Calculated properties

BaSrRhGe [R3m] (-2% biaxial strain in the (0001) plane) was studied in SG4, where its electronic density of states near the Fermi level (within about 0.2 eV) equals 1.048 states/eV per atom, its strain energy per atom equals 8.229 meV atom⁻¹ and its avg. in-plane stress (+ = tension) equals -1.940 GPa.
Within optB88-vdW, Sc5BiSe4 [Immm] (-0.5% biaxial strain in the (001) plane) is found to have an electronic density of states near the Fermi level (within about 0.2 eV) of 0.590 states/eV per atom.